Calculated properties

CH3NC(CH2)O* dissociation to CH3NC(CH)O* + H* at the (10-11) surface of ruthenium | r2SCAN+rVV10//rev-vdW-DF2 (remark: not checked against measurements) | energy change of the surface reaction, each species adsorbed on its own -0.16 eV
Mo(110) with 3.6 F per nm² on its terrace, etch step *MoO2 + *F → MoO2F(g) (the Mo is an adatom, and takes F from the terrace), 1.12 nm² cell | RPBE//r2SCAN+rVV10 (remark: not checked against measurements) | surface reaction energy before product desorption 0.73 eV | reaction energy to the adsorbed product in its most stable configuration found -0.06 eV
amorphous SiO2 surface with 1.4 free OH/nm², etch step (*O)3SiF + HF(g) → (*O)2SiF2 + *OH (HF breaking the Si-O back bond), 1.45 nm² slab cell, reaction at the Si with starting bonds of 1.58 Å to F and 1.63, 1.63 and 1.65 Å to O, of which the 1.65 Å one is cleaved | HSE06-D3(BJ)//r2SCAN+rVV10 (remark: not checked against measurements; one patch of a glass that a learned potential made; one site of one small amorphous model; other bonds change too; the surface is metastable, as it has a lower form) | relative energy of the product (separated reactants = 0) -2.04 eV